Calculated properties

compound  space group  theory  alloy formation enthalpy from the C2 parent compounds NaScAs2O7 and NaScP2O7 [meV atom⁻¹]
NaScAsPO7  P1  HSE06 hybrid DFT  2.837